Simulation summary

crystal & system & method & result \\
\hline
gaseous SeMe(OSiMe3) & - & PBE0-D3(BJ) & Se-L bond length (L bound through C) 1.930 Å; Se-L bond length (L bound through O) 1.797 Å; intrinsic atomic orbital charge on the central Se 0.43 e; QTAIM atomic charge q(Se) at the central atom 0.58 e \\
gaseous Se(vinyl)2⁺ & doublet, cation of: divinylselenium & ωB97X-D3(BJ) & Se(center)–C(ligand) distance 1.849 Å; C-Se-C bond angle 102 ° \\
gaseous Se(vinyl)2 & name: divinylselenium & ωB97X-D3(BJ) & Se(center)–C(ligand) distance 1.894 Å; C-Se-C bond angle 99 ° \\
gaseous Se(nPr)2 & - & PBE0-D3(BJ) & Se-L bond length (L bound through C) 1.950 Å; intrinsic atomic orbital charge on the central Se 0.11 e; QTAIM atomic charge q(Se) at the central atom 0.14 e \\